| formula | symmetry | case | method | remark | (0/+1) CTL above the VBM [eV] | (0/+1) CTL below the CBM [eV] |
|---|---|---|---|---|---|---|
| cubic Sc3Ga5O12 | Ia-3d | Zr_Sc defect | r²SCAN with HSE06 band edges | further charges may be stable | 4.64 | 0.80 |